Computed values

| Compound | Symmetry | Case | Theory | Remark | Result |
|---|---|---|---|---|---|
| rock-salt germanium carbide(001) surface | - | 19.5 Å thin film | DFT (LDA) | - | work function Φ 4.80 eV |
| InGa3Te2Se2 | P3m1 | neutral Te vacancy (site 1 of 2), 32-atom cell, from the pure elements | r2SCAN+D3(BJ)-ATM | doubtful: it includes the strain energy of another functional's geometry | E_f 2.86 eV |